According to SevenNet-0+D3(BJ) (machine-learned potential), Ga2PbBr6 (#146) ((0001)-plane biaxial strain: -4.5%, cell clamped out of plane) has an energy relative to the unstrained cell of 16.89 meV/atom and a mean in-plane stress, positive in tension of -2.160 GPa.
At the GGA-PBEsol level, B3As2Sb (P3m1) (-0.75% biaxial strain in the (10-10) plane) shows an energy relative to the unstrained cell of 1.800 meV/atom and a mean in-plane stress, positive in tension of -2.428 GPa.